* titanium (No. 229): DFT (LDA) DOS within ~0.2 eV of EF 2.045 states/eV per atom, mean Fermi speed 3.264 10⁵ m/s
* hcp niobium (No. 194): DFT-PBEsol DOS within ~0.2 eV of EF 1.351 states/eV per atom
* SnCuBi2 (No. 6), keeping the In2CuSn lattice: DFT-r2SCAN DOS within ~0.2 eV of EF 0.493 states/eV per atom
* TiMnGa2 (Cmmm), +0.75% biaxial strain in the (001) plane: DFT-PBEsol DOS within ~0.2 eV of EF 0.668 states/eV per atom, degree of spin polarisation around EF 6.46 %, largest local magnetic moment (spin contribution) 2.546 μ_B, ΔE vs. the undeformed cell 0.986 meV atom⁻¹, mean in-plane stress σ∥ (positive = tensile) 1.312 GPa
* AuCu3-type ScIn3 (Pm-3m): DFT-PBEsol DOS within ~0.2 eV of EF 0.514 states/eV per atom, mean Fermi speed 5.755 10⁵ m/s
* ordered TiS1.5Se0.5 (No. 8): PBE+D3(BJ) (remark: doubtful) DOS within ~0.2 eV of EF 0.304 states/eV per atom
* TiTaSiGe (Pmmm): rev-vdW-DF2 DOS within ~0.2 eV of EF 0.471 states/eV per atom
* SnTeO5 (No. 38), keeping the SnWO5 lattice: DFT-PBEsol (remark: doubtful) DOS within ~0.2 eV of EF 0.110 states/eV per atom